Simulation summary

Crystal & Symmetry & Theory & Result \\
\hline
Mn$_{2}$HfGe$_{4}$O$_{12}$ & P4/nbm, tetragonal & r2SCAN with spin–orbit coupling & magnetic anisotropy constant 0.075 MJ/m³; magnetic anisotropy energy 0.053 meV per magnetic atom \\
C$_{24}$H$_{16}$N$_{2}$ & Cm, monoclinic & r2SCAN+rVV10 & mean Bader charge (C) 0.07 e; mean Bader charge (H) 0.06 e; mean Bader charge (N) -1.29 e \\
Ca$_{2}$Pd$_{4}$Sn$_{3}$Ge & P$\bar{4}$m2, tetragonal & r2SCAN & elastic constant (C11) 107 GPa; elastic constant (C12) 60.3 GPa; elastic constant (C13) 86.6 GPa; elastic constant (C33) 119 GPa; elastic constant (C44) 16.6 GPa; elastic constant (C66) 16.5 GPa \\
RhPt$_{9}$Al$_{2}$ & P4/mmm, tetragonal & r2SCAN & mean Bader basin volume (Rh) 13.5 Å³; mean Bader basin volume (Pt) 17.2 Å³; mean Bader basin volume (Al) 5.1 Å³ \\
Y5Se4S & I4/mmm & r2SCAN & states at the Fermi level per eV per atom of its element (Y 4d) 0.79; states at the Fermi level per eV per atom of its element (Se 4p) 0.080; states at the Fermi level per eV per atom of its element (S 3p) 0.054 \\
SrScSi & P4/nmm, tetragonal & r2SCAN & log moment slope with log volume 0.18; hydrostatic bulk modulus 45.2 GPa \\
HfTaFeCo & F$\bar{4}$3m, cubic & r2SCAN & states at the Fermi level per eV per atom of its element (Hf 5d) 0.48; states at the Fermi level per eV per atom of its element (Ta 5d) 0.65; states at the Fermi level per eV per atom of its element (Fe 3d) 0.43; states at the Fermi level per eV per atom of its element (Co 3d) 0.20 \\
YRh$_{2}$Al & Fm$\bar{3}$m, cubic & r2SCAN & absorption of a small sphere in water (400 to 700 nm) 20 μm²/μm³; absorption of a small sphere in water (700 to 1350 nm) 4.6 μm²/μm³ \\
Ni3Pt4 & R3 & r2SCAN & formation energy -0.1 eV per atom \\
Ag$_{2}$CrO$_{2}$(PO$_{4}$) & C2/m, monoclinic & r2SCAN+U & electron density of states mass 8.4 m_e; effective density of conduction states at 300 K 6.1e+20 per cm³; distance to the next conduction band of its spin 0.11 eV; distance to the conduction bottom of the other spin 1.06 eV; hole mass 2.9 m_e; hole density of states mass 1.7 m_e \\
CsPuCl$_{5}$ & C2/c, monoclinic & r2SCAN+rVV10 & magnetisation 0.21 T \\
K$_{2}$FeP$_{2}$O$_{6}$ & C2/m, monoclinic & r2SCAN+U & electron mass (along b) 9.3 m_e; electron mass (at 2° from a) 36 m_e \\